Computed values

## β-Si3N4(0001) surface with 6.0 NH2/nm² and 6.0 NH/nm², reaction N-H* + VO(OiPr)3 → N-VO(OiPr)2* + iPrOH (first ligand exchange), periodic surface cell, 1.50 nm²
r2SCAN+rVV10 results
V-N bond length of the newly formed bond in the product: 1.83 angstrom